PBEsol predicts that a (110)-oriented surface of Co2AlSi [P4/mmm] (11.4 Å thin film) has a surface energy of 2.10 J/m2.
HISS gives the (100) surface of TlHBr2 [I4/mcm] (7.3 Å film) (remark: doubtful: it includes the strain energy of another functional's geometry) a surface energy of -0.01 J/m2.
PET-MAD-S 1.6 (machine-learned potential) gives a (010)-oriented surface of manganese (Mn) [Cmcm] (13.7 Å thin film) a surface energy of 3.44 J/m2.
HISS gives a (110)-oriented surface of Ti2Nb2CN3 [P4/mmm] (10.8 Å thin film) (remark: doubtful: it includes the strain energy of another functional's geometry) a surface energy of 1.45 J/m2.